Calculated properties

Formula & Symmetry & Method & Remark & ΔH$_{mix}$ relative to GaAlO$_{3}$ (P1) and InAlO$_{3}$ (P1) [meV atom⁻¹] \\
\hline
InGaAl2O6 & Cm & DFT-PBEsol & doubtful: the cell and its end members may not have kept one structure & -22.95 \\